First-principles data

| formula | symmetry | method | result |
|---|---|---|---|
| YNp₂O₆ | No. 2 | r2SCAN+U | E_above_hull 19 meV atom⁻¹; theoretical density 9.35 g/cm3 |
| FrTl₂IF₂ | No. 11 | r2SCAN+rVV10 | E_above_hull 26 meV atom⁻¹; theoretical density 7.11 g/cm3; ΔHf (incl. SOC) -1.759 eV per atom |